Simulation summary

| formula | method | remark | result |
|---|---|---|---|
| a-Ga17S33Te50 | r²SCAN+rVV10 | a learned potential made the glass; the alloy has partly unmixed; this method failed its lab check; its conductivities tend to be low | AF thermal conductivity at 600 K 0.153 W/(m·K) |
| a-Al2O3-TiO2 (43.9 mol% Al2O3, balance TiO2) | r²SCAN+rVV10 | a learned potential made the glass; this method failed its lab check; its conductivities tend to be low | AF thermal conductivity at 600 K 1.72 W/(m·K) |
| a-Si0.62H0.38 (density 1.868 g/cm³) | r²SCAN+rVV10 | a learned potential made the glass; this method failed its lab check; its conductivities tend to be low | AF thermal conductivity at 600 K 0.531 W/(m·K) |
| a-Si0.7Ca0.24Al0.06OxNy (N/(N+O) = 0.68) | r²SCAN+rVV10 | a learned potential made the glass; this method failed its lab check; its conductivities tend to be low | AF thermal conductivity at 600 K 1.25 W/(m·K) |
| a-Ge48S15Te37 | r²SCAN+rVV10 | a learned potential made the glass; this method failed its lab check; its conductivities tend to be low | AF thermal conductivity at 600 K 0.181 W/(m·K) |
| a-ZrO2-Ta2O5-SiO2 (17.6 mol% Ta2O5 and 14.1 mol% SiO2, balance ZrO2) | r²SCAN+rVV10 | a learned potential made the glass; this method failed its lab check; its conductivities tend to be low | AF thermal conductivity at 100 K 0.423 W/(m·K); AF thermal conductivity at 150 K 0.593 W/(m·K); AF thermal conductivity at 200 K 0.718 W/(m·K); AF thermal conductivity at 250 K 0.809 W/(m·K); AF thermal conductivity at 400 K 0.959 W/(m·K); AF thermal conductivity at 500 K 1.01 W/(m·K) |
| a-ZnO-SiO2-WO3 (30 mol% SiO2 and 19 mol% WO3, balance ZnO) | r²SCAN+rVV10 | a learned potential made the glass; this method failed its lab check; its conductivities tend to be low | AF thermal conductivity at 100 K 0.344 W/(m·K); AF thermal conductivity at 150 K 0.434 W/(m·K); AF thermal conductivity at 200 K 0.491 W/(m·K); AF thermal conductivity at 250 K 0.531 W/(m·K); AF thermal conductivity at 400 K 0.601 W/(m·K); AF thermal conductivity at 500 K 0.626 W/(m·K) |
| a-Si0.76Al0.24O1.88 | r²SCAN+rVV10 | a learned potential made the glass; the cells have voids; this method failed its lab check; its conductivities tend to be low | AF thermal conductivity at 600 K 1.10 W/(m·K) |
| a-SiO2-La2O3-MgO (22 mol% La2O3 and 11 mol% MgO, balance SiO2) | r²SCAN+rVV10 | a learned potential made the glass; this method failed its lab check; its conductivities tend to be low | AF thermal conductivity at 600 K 0.758 W/(m·K) |
| a-As34Te66 | r²SCAN+rVV10 | a learned potential made the glass; this method failed its lab check; its conductivities tend to be low | AF thermal conductivity at 600 K 0.132 W/(m·K) |
| amorphous Zn67Ga33 oxide | r²SCAN+rVV10 | a learned potential made the glass; this method failed its lab check; its conductivities tend to be low | AF thermal conductivity at 600 K 0.885 W/(m·K) |
| a-Si0.36Al0.35Hf0.29OxNy (N/(N+O) = 0.2) | r²SCAN+rVV10 | a learned potential made the glass; this method failed its lab check; its conductivities tend to be low | AF thermal conductivity at 100 K 0.350 W/(m·K); AF thermal conductivity at 150 K 0.514 W/(m·K); AF thermal conductivity at 200 K 0.639 W/(m·K); AF thermal conductivity at 250 K 0.734 W/(m·K); AF thermal conductivity at 400 K 0.903 W/(m·K); AF thermal conductivity at 500 K 0.962 W/(m·K) |
| amorphous C95H5 at 2.440 g/cm³ | r²SCAN+rVV10 | a learned potential made the glass; this method failed its lab check; its conductivities tend to be low | AF thermal conductivity at 100 K 0.472 W/(m·K); AF thermal conductivity at 150 K 0.869 W/(m·K); AF thermal conductivity at 200 K 1.26 W/(m·K); AF thermal conductivity at 250 K 1.62 W/(m·K); AF thermal conductivity at 400 K 2.39 W/(m·K); AF thermal conductivity at 500 K 2.71 W/(m·K) |
| a-SiO2-Na2O-BaO (14.6 mol% BaO and 12.4 mol% Na2O, balance SiO2) | r²SCAN+rVV10 | a learned potential made the glass; this method failed its lab check; its conductivities tend to be low | AF thermal conductivity at 100 K 0.354 W/(m·K); AF thermal conductivity at 150 K 0.466 W/(m·K); AF thermal conductivity at 200 K 0.542 W/(m·K); AF thermal conductivity at 250 K 0.598 W/(m·K); AF thermal conductivity at 400 K 0.700 W/(m·K); AF thermal conductivity at 500 K 0.738 W/(m·K) |